1. orthorhombic Ga₄Pd₂Y [No. 62]: DFT (r2SCAN) calculated band gap 0.00 eV
2. monoclinic MoLiKO₄ [No. 9]: hybrid DFT (HSE06) calculated band gap 6.14 eV
3. MgRh6Bi4 [P-6m2]: DFT (r2SCAN) calculated band gap 0.00 eV
4. monoclinic NiLiBr₄ [No. 14]: hybrid DFT (HSE06) calculated band gap 0.55 eV
5. C17H16BrNO3S [P-1]: hybrid DFT (HSE06) calculated band gap 4.13 eV
6. orthorhombic Hf₂CdTeO₈ [No. 65]: DFT (r2SCAN) calculated band gap 2.75 eV
7. orthorhombic IrRhMo₂ [No. 25]: DFT (r2SCAN) calculated band gap 0.00 eV
8. tetragonal SnSrK₂Se₄ [No. 121]: hybrid DFT (HSE06) calculated band gap 2.76 eV